DFT results

r²SCAN run on SrIrZn2 [No. 63] finished: L* = 80, redness (a*) = -2, b* (CIELAB color) = 3, colour coordinate C* (CIELAB) = 3
r2SCAN+rVV10 run on Tl2SrPuSe4 [No. 10] finished: m_h at 8° to the (001) plane normal = 0.60 mₑ, hole mass along the b-axis = 1.0 mₑ, hole effective mass at 8° from the a axis = 2.7 mₑ
r²SCAN run on CoRhPd2As2 [No. 115] finished: electric field gradient V_zz at As = -6.71 ×10²¹ V/m², (V_xx − V_yy)/V_zz at the As site = 0.04, magnitude of the As quadrupole coupling constant = 50.4 MHz, max. NQR freq. (As) = 25.2 MHz
r²SCAN run on Ba3Sr3AgIn2 [No. 189] finished: μ_0M = 0.040 T, spin polarisation P(E_F) = -44 %